Calculated properties

DFT-HSE06 gives a pair made of substitutional S on the C site and substitutional vanadium on the Si site in 4H-CSi [P63mc] (4H polytype, charge +1, spin 1, on the quasi-cubic site of C and the quasi-cubic site of Si, about C3v symmetry, nucleus: S with 3 Si at 2.18 Å and 1 V at 2.31 Å, part of the defect, 2.31 Å from the atom with the most spin) (remark: the isotropic part lacks core polarization) an isotropic ³³S hyperfine coupling a of -10.6 MHz and an axial ³³S hyperfine coupling b (A∥ = a + 2b) of -0.32 MHz.